According to hybrid DFT (HSE06), a Te–Au defect pair (Te(Si)–Au(Si)) in Si (elemental silicon) (lowest-energy configuration for each charge state) (remark: the spin is unsure; it may have changed its form) has an ε(+1/0) − E_VBM for the lowest-energy orientation under [110] uniaxial stress at -1% strain of 0.483 eV.